Sb (single atom) / free-standing pristine 1L 1T-SnS2, at its deepest site by r2SCAN+rVV10 (remark: the spin state depends on the k-mesh) => Hirshfeld moment on Sb 0.05 μ_B, total magnetic moment 1 μ_B
one antimony atom on an unsupported 1T-HfSe2 monolayer with two selenium vacancies, one on each side, at the closest possible distance, where it lands by r2SCAN+rVV10 (remark: the spin state depends on the k-mesh) => Hirshfeld moment on Sb 0.00 μ_B, total magnetic moment 1 μ_B